- RuCo2Pt5Ni2 (space group No. 10): r2SCAN meta-GGA net spin moment 0.85 μB/atom
- ZrTi2VC4 (space group No. 12), -3.6% biaxial (001) strain at constant perpendicular cell length: r2SCAN meta-GGA calculated electronic band gap 0.00 eV
- Zr2GaB (space group No. 166): r2SCAN meta-GGA N(E) within ~0.2 eV of E_F 0.429 states/eV per atom, Fermi-surface average of v_F 5.031 10⁵ m/s
- Hf2Ag2ZnF14 (space group No. 12): GGA-PBEsol (remark: doubtful: the gap is so narrow that the bands may be inverted) electron effective mass m* 1.48 m_0